{"formula": "Y2AuAl", "sg": "P4/mmm", "xc": "r²SCAN", "Y–Au nearest-neighbor distance [Å]": 3.09, "Y–Al nearest-neighbor distance [Å]": 3.16}
{"formula": "GeSe2 (germanium diselenide)", "sg": "#72", "xc": "r2SCAN+rVV10", "hole effective mass along the a axis [m₀]": 1.3, "mh* (∥ c) [m₀]": 1.6, "hole effective mass along the b axis [m₀]": 1.7}
{"formula": "ZrCu", "sg": "#62", "xc": "r²SCAN", "average QTAIM atomic volume of Zr [Å^3]": 16.3, "average QTAIM atomic volume of Cu [Å^3]": 18.5}
{"formula": "Y2Co2In2C", "sg": "#12", "xc": "r²SCAN", "theoretical electronic band gap [eV]": 0.0}
{"formula": "TiNbAl6", "sg": "P4/mmm", "xc": "r²SCAN", "mean imaginary dielectric constant ε₂ due to interband transitions at wavelengths of 800 to 2500 nm": 20}
{"formula": "CoRuF5", "sg": "#15", "xc": "r2SCAN+U", "distance to the convex hull [meV/atom]": 75, "crystal density [g/cc]": 4.65}
{"formula": "Ca2IrPd3As4", "sg": "#115", "xc": "r²SCAN", "Pd–As nearest-neighbor distance [Å]": 2.42, "Ir–As nearest-neighbor distance [Å]": 2.52, "Ca–Pd nearest-neighbor distance [Å]": 3.26}
{"formula": "La2MgPd3Zn4", "sg": "P-4m2", "xc": "r²SCAN", "g(EF) [per eV per atom]": 0.49}
{"formula": "C13H12N4O2", "sg": "#11", "xc": "r2SCAN+rVV10", "volume per atom [Å^3/atom]": 9}
{"formula": "Ni3Cu", "sg": "#44", "xc": "r²SCAN", "B0 [GPa]": 203}
{"formula": "K3Ag(SO4)2", "sg": "#164", "xc": "r²SCAN", "electron occupation of the 2p subshell per oxygen atom": 5.0, "VBM-referenced center of mass of the occupied O 2p partial DOS [eV]": -3.05}
{"formula": "Ca2Pt3Ga4Si", "sg": "#115", "xc": "r²SCAN", "optical dielectric constant (real part, 633 nm)": -7.0, "imaginary part of the dielectric function at 633 nm": 17}
{"formula": "MnAs2Se4", "sg": "C2/m", "xc": "r2SCAN+rVV10", "elastic modulus c46 [GPa]": -1.5}
{"formula": "Cs2MnCl5", "sg": "#107", "xc": "r2SCAN+U+rVV10", "saturation magnetization [T]": 0.18}
{"formula": "CoNi3Si8", "sg": "#221", "xc": "r²SCAN", "ωp [eV]": 4.79, "rms band velocity at the Fermi level [×10⁵ m/s]": 9.11, "bulk resistivity × electron mean free path [×10⁻¹⁶ Ω m²]": 21.2}
{"formula": "Ta4GaSi", "sg": "#97", "xc": "r²SCAN", "remark": "metallic, and in good metals electrons carry most of the heat", "electronic part of the thermal conductivity at 300 K derived from the electrical resistivity via the W–F law [W m⁻¹ K⁻¹]": 18, "Pugh's ductility index (B/G)": 1.64, "longitudinal speed of sound [km/s]": 5.32, "shear-wave speed cs [km/s]": 3.08, "mean sound velocity vm [km/s]": 3.42, "Debye temperature [K]": 401, "κL,min [W m⁻¹ K⁻¹]": 0.99}